Formula	Theory	Remark	Result
rock-salt NbN (100)/Au (100), lattice match 2	r²SCAN+rVV10	-	ideal work of separation (W_sep) 2.02 J m⁻²; shortest interfacial contact distance 2.67 Å; work function difference (NbN minus Au) -2.25 eV
I4/m CsAgO(110) on Fm-3m ZrO2(111)	r²SCAN+rVV10 with HSE06 band edges	-	valence band discontinuity ΔEv (positive if higher in CsAgO) 2.85 eV; conduction band discontinuity ΔEc (positive if higher in CsAgO) 0.590 eV
NaTmS2 (10-14)/Si (110), lattice match 3	r²SCAN+rVV10 with HSE06 band edges	4f levels left out	valence band discontinuity ΔEv (positive if higher in NaTmS2) -2.02 eV; conduction band discontinuity ΔEc (positive if higher in NaTmS2) 0.0276 eV
ZrTe2 (0001)/CaO (100)	r²SCAN+rVV10	this method failed a lab check: work of separation	ideal work of separation (W_sep) 0.376 J m⁻²